Computed values

According to r2SCAN+rVV10, the etch step CH3Cl(g) → CH3 (on 1 As) + Cl (on 1 In) (CH3Cl breaking its C-Cl bond) on clean InAs(110) surface (1.57 nm² cell) (remark: charges from the smooth valence density) has a Bader effective charge of the reacting In atom at the reaction's saddle point of 0.88 e, a Bader effective charge of the reacting C atom at the reaction's saddle point of -0.14 e and a Bader effective charge of the reacting Cl atom at the reaction's saddle point of -0.48 e.
At the r2SCAN+rVV10 level, the reaction TiCl4 → TiCl3* + Cl* (dissociative adsorption) on clean InP(110) (1.47 nm² cell) shows a Bader partial charge of the reacting indium atom at the transition state of 1.11 e, a Bader partial charge of the reacting phosphorus atom at the transition state of -1.04 e, a Bader partial charge of the reacting titanium atom at the transition state of 1.91 e and a Bader partial charge of the reacting chlorine atom at the transition state of -0.64 e.